Calculated properties

Ti$_{4}$CrN$_{5}$ in R$\bar{3}$m, P = 3 GPa by WC => near-Fermi-level density of states (DOS, window half-width ≈ 0.2 eV) 0.432 states/eV per atom, spin polarisation in the vicinity of the Fermi level -2.29 %, largest local spin magnetic moment μ$_{spin}$ 2.066 Bohr magnetons